strontium hafnate (001) covered by lithium fluoride (100), lattice match 2 was studied in r2SCAN+rVV10 with HSE06 band edges, where its valence offset (film less substrate) equals -3.57 eV and its conduction offset (film less substrate) equals 2.54 eV.
Within r2SCAN+rVV10, a film of palladium(110) on calcium sulfide (100), lattice match 2 is found to have a shortest distance across of 2.31 Å and an interface dipole of 1.49 eV.
a Ta₂Se₃(101̄) contact to trigonal lanthanum oxide (0001) was studied in r2SCAN+rVV10 with HSE06 band edges (remark: this method failed a lab check: a barrier's change between two metals on one substrate), where its electron barrier equals 2.51 eV and its hole barrier equals 2.77 eV.
a film of InGaP₂(100) [zincblende (110)] on copper gallium diselenide (110) was studied in r2SCAN+rVV10, where its work of separation equals 1.49 J/m², its shortest distance across equals 2.21 Å and its interface dipole equals 0.0742 eV.
Within r2SCAN+rVV10, Ti4Re2Co3Be [P4/mmm] (partner: MgO(001)) is found to have a work of adhesion to MgO(001) by r2SCAN+rVV10 of 2.57 J/m² and a wetting ratio with MgO(001) by r2SCAN+rVV10 of 0.48.
Within DFT-r2SCAN, Zr4W2GaB10 [P-6m2] is found to have a volume of 10.7 Å³ per atom.
Within r2SCAN+rVV10 with HSE06 band edges, strontium carbonate (101) covered by trigonal silica(101̄0) is found to have a valence offset (film less substrate) of -1.39 eV and a conduction offset (film less substrate) of 0.0762 eV.
Hf₂InB [P6₃/mmc, no. 194] was studied in DFT-r2SCAN, where its density equals 10.55 g/cm³, its energy above competing phases equals 60 meV/atom, its cohesive energy equals 5.84 eV/atom and its states at Fermi level equals 0.48 per eV per atom.
a LaZn₅(0001) contact to trigonal silica(101̄0) was studied in r2SCAN+rVV10 with HSE06 band edges (remark: this method failed a lab check: a barrier's change between two metals on one substrate), where its electron barrier equals 3.08 eV and its hole barrier equals 4.79 eV.
P6/mmm LaZn5(0001) on Fm-3m Ar(111) was studied in r2SCAN+rVV10, where its shortest distance across equals 3.35 Å and its interface dipole equals 0.495 eV.
Within r2SCAN+rVV10 with HSE06 band edges, Fm-3m Au(111) on Fd-3m ZnAl2O4(111) (remark: this method failed a lab check: a barrier's change between two metals on one substrate) is found to have an electron barrier of 3.83 eV and a hole barrier of 2.21 eV.
Within r2SCAN+rVV10, a film of cubic zinc sulfide (100) on sodium azide (011̄2) is found to have a work of separation of 0.463 J/m², a shortest distance across of 2.17 Å and an interface dipole of 1.50 eV.
a film of trigonal lanthanum oxide (011̄1) on thorium dioxide (111), lattice match 2 was studied in r2SCAN+rVV10, where its work of separation equals 1.50 J/m², its shortest distance across equals 2.40 Å and its interface dipole equals -0.945 eV.
a film of titanium diboride (0001) on AlGaN₂(010) [wurtzite (10-10)] was studied in r2SCAN+rVV10, where its shortest distance across equals 1.98 Å and its interface dipole equals 0.645 eV.
Within DFT-r2SCAN, SbTa on amorphous ZrO2 (remark: a learned potential made the glass) is found to have a work function of the parted electrode of 4.43 eV and a unrelaxed work of separation of 0.454 J/m².
Within r2SCAN+rVV10 with HSE06 band edges, KHgF₃(100) covered by sodium iodide (100), lattice match 4 is found to have a valence offset (film less substrate) of 0.104 eV and a conduction offset (film less substrate) of 2.41 eV.